Computed values

r2SCAN ΔSCF on r2SCAN+rVV10 geometries predicts that a Ti atom (bonded to 4 N, and to O of the surface) of intact adsorbed Ti(NMe2)4 on amorphous InGaZnO4 with 6.9 OH per nm² (coverage 0.86 per nm²) (remark: its lab check passed, but had no case like this; one small patch, and a learned potential made the glass; the surface is metastable, as it has a lower form; its calibration, in a metal, may not carry over; less sure for a transition metal in a compound) has a Ti 2p3/2 binding energy (referenced to the vacuum level of the adsorbate-free surface, calibrated to one measured line) of 460.72 eV.